{"compound": "In2Ga2SSe3", "space_group": "Pm", "method": "EV93", "orientationally averaged effective hole mass (harmonic average) [m₀]": 0.433}
{"compound": "InSiP", "space_group": "R3m", "method": "GGA-PBEsol", "orientationally averaged effective hole mass (harmonic average) [m₀]": 0.206, "G_Hill [GPa]": 39.29, "Young's modulus E in the Hill approximation [GPa]": 99.83, "c11 [GPa]": 126.5, "c12 [GPa]": 47.19}
{"compound": "Li2BeSn", "space_group": "F-43m", "method": "GGA-PBEsol", "density [g/cm^3]": 4.021, "mean nearest-neighbour distance [Å]": 2.668, "length of lattice vector a [Å]": 6.162, "⟨d⟩ from the Be site to its 8 NNs [Å]": 2.668}
{"compound": "Zr3GeN", "space_group": "Cmcm", "method": "r²SCAN+D3(BJ)", "cell volume per atom [Å^3/atom]": 17}
{"compound": "Y3GaO6", "space_group": "R3", "method": "r²SCAN+D3(BJ)-ATM", "cell volume per atom [Å^3/atom]": 13}
{"compound": "Co4AgRu5", "space_group": "P4/mmm", "method": "r²SCAN", "density of states N(E) averaged over approximately EF ± 0.2 eV [states/eV per atom]": 1.175, "spin polarization near EF [%]": -5.56, "maximum atom-resolved spin moment [μB]": 1.446}
{"compound": "Mn3Si4", "space_group": "I4/mmm", "system": "spins ferromagnetic", "method": "DFT-LDA", "remark": "doubtful", "maximum atom-resolved spin moment [μB]": 0.000}
{"compound": "SrEuAg2Cu2Ge4", "space_group": "C222", "method": "HSEsol", "density of states N(E) averaged over approximately EF ± 0.2 eV [states/eV per atom]": 0.279, "spin polarization near EF [%]": 5.99, "maximum atom-resolved spin moment [μB]": 6.924}
{"compound": "Mo3S5Te", "space_group": "P3m1", "method": "r²SCAN+rVV10", "formation enthalpy [eV atom⁻¹]": -0.6}
{"compound": "calcium dioxide (CaO2)", "space_group": "I4/mmm", "system": "under 4 GPa", "method": "HSE", "volumetric change [%]": -5.202}
{"compound": "MnNi7", "space_group": "Fm-3m", "system": "at 8 GPa", "method": "GGA-PBEsol", "computed VBM–CBM gap [eV]": 0.0}
{"compound": "Na2CdZnF6", "space_group": "Fm-3m", "method": "HLE16", "conduction-band effective mass [m₀]": 0.59}
{"compound": "SrRh2SiGe", "space_group": "I4mm", "method": "r²SCAN", "formation enthalpy [eV atom⁻¹]": -0.9}
{"compound": "Pd5CuSn4", "space_group": "P4/mmm", "method": "r²SCAN", "density [g/cm^3]": 10.23, "mean nearest-neighbour distance [Å]": 2.808, "length of lattice vector a [Å]": 3.332, "cell parameter along the c axis [Å]": 15.65, "average Sn-site bond length (first coordination sphere) [Å]": 2.961}
{"compound": "GeBiSe3", "space_group": "R-3", "system": "lattice fixed to that of SiBiSe3", "method": "GW (G0W0@HSE06)", "computed VBM–CBM gap [eV]": 1.4}
{"compound": "Co3Ru2", "space_group": "P4/mmm", "method": "GGA-PBEsol", "lowest optical phonon frequency at Γ (imaginary shown as negative) [cm^-1]": 77.39}